DFT results

PET-OMat-S (machine-learned potential) predicts that CoCrGe2 (space group P21) has a volume of 13.2 Å³/atom. SevenNet-0 (machine-learned potential) predicts that HfTi2N3 (space group I4/mmm) has a volume of 10.4 Å³/atom.